At the PBEsol level, orthorhombic MoWBC2 (No. 25) (2/2 SL) shows a calculated band gap of 0.00 eV.